Calculations on the reaction La(OH)2* + Cl* → La vacancy + LaCl(OH)2(g) at a top La atom (originally bonded to 8 Cl) on LaCl3(10-10) (1.96 nm² cell) with ωB97M-V//r²SCAN+rVV10 (remark: not checked against measurements) yield a desorption energy of the etch product of 5.91 eV.